Simulation summary

Q: What does DFT (PBEsol) give for ML SnTe (structure type: SnS) (at +1% biaxial strain, in a form that is relaxed from a start with the two planes slid opposite ways, and the metals close together between the chalcogens, on the polar form's lattice) (remark: not checked against measurements; the gap closes, so it's sensitive to the k-mesh; it has no polar well)?
A: The ΔE vs. the polar structure is 256.14 meV per 4-atom cell.

Q: What does r2SCAN meta-GGA give for SnS-type Si$_2$SSe monolayer, SiS side up and SiSe side down (diagonally polarized form, fully relaxed) (remark: not checked against measurements; the gap closes away from the polar form, so it's sensitive to the k-mesh; the gap closes, so it's sensitive to the k-mesh)?
A: The ΔE vs. the polar structure is 317.73 meV per 4-atom cell.

Task: estimate the r2SCAN+rVV10 result for ML GeTe (structure type: SnS) (in a form that is relaxed from a start with the two planes slid opposite ways, and the metals close together between the chalcogens, on the polar form's lattice) (remark: not checked against measurements; the gap closes, so it's sensitive to the k-mesh).
Answer: ΔE vs. the polar structure 2.41 meV per 4-atom cell

Task: estimate the r2SCAN+rVV10 result for 2D SnGeSe$_2$ (SnS prototype), top Ge+Se, bottom Sn+Se (in a form with the cell's two metals shifted opposite ways, on the polar form's lattice) (remark: not checked against measurements).
Answer: ΔE vs. the polar structure 132.28 meV per 4-atom cell

Task: estimate the DFT-LDA result for monolayer SnSiSSe in the SnS structure (Si, Se above, Sn, S below) (diagonally polarized form, fully relaxed) (remark: not checked against measurements).
Answer: ΔE vs. the polar structure 12.63 meV per 4-atom cell

Q: What does r2SCAN meta-GGA give for 2D PbGeTe$_2$ (SnS prototype), top Ge+Te, bottom Pb+Te (with the ferroelectric distortion removed, ferroelectric-phase lattice kept) (remark: not checked against measurements)?
A: The ΔE vs. the polar structure is 191.68 meV per 4-atom cell.

Task: estimate the DFT (PBEsol) result for single-layer SnS with the SnS structure (at +4% biaxial strain, in a form that is relaxed from a start with the two planes slid opposite ways, and the metals close together between the chalcogens, on the polar form's lattice) (remark: not checked against measurements).
Answer: ΔE vs. the polar structure 343.78 meV per 4-atom cell

Q: What does DFT-LDA give for an SnS-type monolayer of GeS (at +4% strain along the armchair axis with the other axis held, in a form that is relaxed from a start with the two planes slid opposite ways, and the metals close together between the chalcogens, on the polar form's lattice) (remark: not checked against measurements)?
A: The ΔE vs. the polar structure is 48.78 meV per 4-atom cell.

Task: estimate the DFT (PBEsol) result for 2D SnSiTe$_2$ (SnS prototype), top Si+Te, bottom Sn+Te (diagonally polarized form, fully relaxed) (remark: not checked against measurements).
Answer: ΔE vs. the polar structure 13.13 meV per 4-atom cell

Q: What does r2SCAN+rVV10 give for monolayer PbGeSSe in the SnS structure (Ge, Se above, Pb, S below) (with the ferroelectric distortion removed, ferroelectric-phase lattice kept) (remark: not checked against measurements)?
A: The ΔE vs. the polar structure is 120.42 meV per 4-atom cell.

Q: What does r2SCAN+rVV10 give for ML SnSe (structure type: SnS) (at +4% biaxial strain, in a form that is relaxed from a start with the two planes slid opposite ways, and the metals close together between the chalcogens, on the polar form's lattice) (remark: not checked against measurements)?
A: The ΔE vs. the polar structure is 172.12 meV per 4-atom cell.

Q: What does DFT-LDA give for monolayer SiGeSeTe in the SnS structure (Si, Te above, Ge, Se below) (with the ferroelectric distortion removed, ferroelectric-phase lattice kept) (remark: not checked against measurements; the gap closes, so it's sensitive to the k-mesh)?
A: The ΔE vs. the polar structure is 30.37 meV per 4-atom cell.